First-principles data

r2SCAN gives ordered W0.75Mo0.25O3 in P4/mmm (+1.2% (110) biaxial strain) a strain perpendicular to the (110) plane of -0.930 %.
PBE predicts that γ-Nb4N3 (-0.75% (110) biaxial strain) has a strain perpendicular to the (110) plane of 0.583 %.